Simulation summary

Compound  Space group  Theory  Integrated intensity of the strongest infrared band [km/mol per formula unit]  Total integrated infrared absorption intensity per unit volume [km/mol per Å³]  Relative contribution of the strongest band to the total infrared intensity [%]  Maximum phonon frequency ω_max at the Gamma point (no NAC) [cm^-1]
Cs2Sn2S5  C2, #5  r2SCAN+rVV10  452  7.80  21  401